Simulation summary

compound; symmetry; system; method; remark; result
Hf2PdAl3; R-3m; -; DFT (PBEsol); -; "elastic stiffness constant C33 274.3 GPa; elastic stiffness constant C44 80.96 GPa; Poisson's ratio νH in the Hill approximation 0.247; longitudinal wave velocity of the polycrystalline aggregate 5.331 km/s; isotropic aggregate VS 3.092 km/s; Debye temperature ΘD from the average sound velocity 399.8 K"
Zn4Si; I4/m; -; hybrid DFT (HSE06); -; near-Fermi-level density of states (DOS, window half-width ≈ 0.2 eV) 0.276 states/eV per atom
YAuIn5; P4/mmm; -; DFT (PBEsol); without LO-TO splitting; highest optical phonon frequency at Γ 161 cm⁻¹
Cd3Hg2Zn2Te7; R3m; -; DFT (PBEsol); doubtful: the gap is so narrow that the bands may be crossed or inverted; theoretical bandgap energy 0.1 eV
NiCu; C2/m; -; PBEsol+DMFT; -; "maximum dynamically screened moment of a d shell in the paramagnetic state 0.246 μB; largest instantaneous d-electron local moment 1.003 μB; effective mass enhancement 1.993"
NbSnS2Se2; P-6m2; at 0.5 GPa; DFT (LDA); -; near-Fermi-level density of states (DOS, window half-width ≈ 0.2 eV) 0.579 states/eV per atom
zinc-blende CoN; -; -4.5% [110] uniaxial strain, lateral dimensions fixed; DFT (LDA); without LO-TO splitting; highest optical phonon frequency at Γ 724 cm⁻¹
CoAg7; I4/mmm; using the CoPd7 cell parameters; DFT (r2SCAN); -; "average nearest-neighbor distance 2.716 Å; Ag-site bond length averaged over the 12 nearest neighbours 2.748 Å"
Mg2Hg2SSe3; P3m1; -; hybrid DFT (HSE06); -; average volume per atom 27 Å^3/atom
CdHgZn3S3Te2; Cm; -; Stillinger-Weber (force field); -; "isotropic aggregate VS 2.231 km/s; Debye temperature ΘD from the average sound velocity 255.0 K"
MgCdSi2As4; I-4; -; PET-MAD-S 1.6+D3(BJ) (machine-learned potential); -; E_form -0.3 eV atom⁻¹
SrCdIn2Sn; I4mm; -; DFT (PBEsol); -; "near-Fermi-level density of states (DOS, window half-width ≈ 0.2 eV) 0.297 states/eV per atom; Drude plasma energy ħω_p averaged over directions 3.531 eV; unscreened plasma energy in the basal plane 3.916 eV; ħω_p,c 2.596 eV; product of resistivity and electron mean free path, averaged over directions 30.61 10⁻¹⁶ Ω m²; resistivity–mean free path product in the basal plane 25.69 10⁻¹⁶ Ω m²"
Y7InO12; Pm; -; r2SCAN+rVV10; doubtful; directional harmonic mean hole mass ⟨1/mh*⟩⁻¹ 2.299 mₑ
Ag2Zn2TeO6; C2/m; at 16 GPa; TPSSh; -; theoretical smallest valence-to-conduction band gap at the same k-point 1.274 eV
Mg2CdHgZn2Te6; P2; +2.4% (001) biaxial strain, out-of-plane dimension fixed; TPSSh; -; theoretical bandgap energy 0.9 eV
AgPbSb; F-43m; -; DFT (r2SCAN); -; bulk modulus B0 59 GPa